Calculated properties

titanium disilicide [Cmcm], stoichiometric crystal / r2SCAN + transition-state theory with r2SCAN vibrations (remark: this method missed its lab check on diffusion in compounds; leaves out a mechanism that could be faster; a lower path may exist) / Arrhenius activation energy at 300 °C of the net-transport (not tracer) diffusivity of Si (along a): 1.85 eV / log10 of the net-transport (not tracer) diffusivity of Si in cm²/s at 100 °C (along a): -26.3 / log10 of the net-transport (not tracer) diffusivity of Si in cm²/s at 300 °C (along a): -17.6 / log10 of the net-transport (not tracer) diffusivity of Si in cm²/s at 400 °C (along a): -15.2 / prefactor of the net-transport (not tracer) diffusivity of Si (along a): 0.05 cm²/s / activation volume of the net-transport (not tracer) diffusivity of Si (along a): 0.64 atomic volumes
process AuBr2(g) + e⁻ → AuBr(g) + Br⁺(g) + 2e⁻ / CCSD(T)//ωB97X-D3(BJ) (remark: not checked against measurements) / thermochemical threshold energy at 0 K: 13.71 eV
NiSi2/O/NiSi2 stack (fluorite (111) leads, both Si-terminated, 8 O atoms/nm²), listed from the bottom up, close-packed rows parallel, the two leads twinned / LAK + Landauer transport (remark: the same calculation in r2SCAN missed its lab check on sharp joins of pure metals; an idealized interface) / specific resistance: 18.8 fΩ m² / mean electron reflection probability: 91.2 % / Landauer conductance per area: 0.04856 ×10¹⁵ S/m²
WH2F⁺ formation from gaseous WH2F2⁺ by neutral loss of F / ωB97M-V//ωB97X-D3(BJ) (remark: not checked against measurements) / dissociation energy at 0 K: 6.02 eV
the gas-phase dissociative electron attachment e⁻ + ZrCl2(OtBu) → ZrCl(OtBu)⁻ + Cl / ωB97M-V//ωB97X-D3(BJ) (remark: not checked against measurements) / thermochemical threshold energy at 0 K: 4.29 eV
the reaction Al(CH3CH(CH2)CH3)2(CH3CH(CH3)O)* → Al(CH3CH(CH2)CH3)(CH3CH(CH3)O)* + CH3CH(CH2)CH3* on Al-terminated Al3Ti(110) / rev-vdW-DF2 (remark: this method missed its lab check; no saddle, as the path falls straight to the products) / energy of the proposed path's top above the adsorbed reactant: 0.00 eV / energy of the proposed path's top relative to the gas-phase reactant: -1.99 eV
wurtzite ZnO alloyed with Li and Y at 16.7% and 16.7% of the cation sites, respectively, stress-free, one quasi-random Zn32Li8Y8O48 cell, single domain / r2SCAN+rVV10 / clamped-ion piezoelectric constant e33: -0.45 C/m² / internal-strain part of the piezoelectric constant e33: 2.13 C/m² / clamped-ion elastic constant C33: 270 GPa
CH3CHCH2 on Si-terminated Mo3Si(110) / detailed balance with unit sticking on r2SCAN+rVV10//rev-vdW-DF2 (remark: the same calculation in rev-vdW-DF2 missed its lab check on binding energies) / log10 of the desorption rate constant in s⁻¹ (200 °C): 9.4 / log10 of the desorption rate constant in s⁻¹ (300 °C): 10.8 / log10 of the desorption rate constant in s⁻¹ (400 °C): 11.7
the gas-phase reaction Ge(iBu)4 → GeH(iBu)3 + Me2C=CH2 / r2SCAN-D4//PBE0-D3(BJ) (remark: not checked against measurements) / activation enthalpy at 298 K (one step): 330.8 kJ/mol
bilayer of a-HfO2 on top of a-InGaZnO4, O atom (bonded to 1 H at 0.97 Å, 1 Ga at 2.04 Å and 1 Hf at 2.27 Å; bonded to the added H; 0.4 Å into the amorphous InGaZnO4 from the interface) at interstitial H (charge +1; 0.5 Å into the amorphous HfO2 from the interface) in a stack / HSE06 ΔSCF (remark: atoms' shifts narrowly missed their lab check; one small model of the interface) / core-level O 1s binding-energy shift (relative to the same atom without the defect): 2.52 eV
low-density a-InGaZnO4 (ρ = 4.75 g/cm³), Zn atom (bonded to 5 O at 1.95 to 2.35 Å), defect-free, quenched sample 6 / LAK on r2SCAN geometries (remark: such values missed their lab check; a learned potential made the glass) / quadrupole coupling C_Q of ⁶⁷Zn: -21.8 MHz
amorphous Ta2O5 with 4.7 OH/nm², reaction O-H* + Ru(acac)2(CO)2 → O-Ru(acac)(CO)2* + Hacac (Ru(acac)2(CO)2 = bis(acetylacetonato)dicarbonylruthenium), 1.27 nm² cell / r2SCAN+rVV10 (remark: one patch of a glass that a learned potential made; the slab has a lower form) / length of the new Ru-O bond in the product: 2.10 Å
amorphous In-Ga-Zn oxide (In:Ga:Zn = 2:1:2), O atom (bonded to 3 In and 1 Zn; 3.20 Å from the defect) at interstitial H (charge +1; as a hydroxyl; nearest metals In at 2.6 Å, In at 2.7 Å, Zn at 2.7 Å, Zn at 2.8 Å and Zn at 3.0 Å) / LAK on r2SCAN geometries (remark: such values missed their lab check; a learned potential made the glass) / quadrupole coupling C_Q of ¹⁷O: 2.99 MHz
V_O defect in the interface region of Si4O5N2 on Si(001), 4.7 Å into the amorphous Si4O5N2 from interface 1, total charge 0, reaction: among the atoms of Si-Si + a free H atom, a step that forms Si-H / DFT-HSE06 (remark: one path at one site in one model; a more direct path may be much lower; the start was held apart, and is no minimum; a doubtful saddle; no saddle lies above both ends; not checked against measurements) / forward barrier: 0.00 eV
GeO2 model cluster Ge(OH)F2-OGe(OH)3 at the third transition state of its germanium–oxygen bond cleavage by HCl in aqueous medium, 3 further explicit waters, etchant at 1 mol/L, its parts already together, associative path; at this point: 2 H transfers / ωB97M-V/SMD//B3LYP-D4 / Ge-O Wiberg bond order (bond to the leaving group): 0.47 / intrinsic atomic orbital charge on the central Ge: 1.64 e / intrinsic atomic orbital charge on the leaving O: -0.86 e
niobium nitride [P-6m2], aluminum hopping between interstitial positions / DFT-r2SCAN (remark: not checked against measurements) / migration barrier (within the (001) plane): 3.13 eV / upper bound on the migration barrier (in all three dimensions): 4.01 eV / solution energy at the highest saddle (against bulk Al): 10.83 eV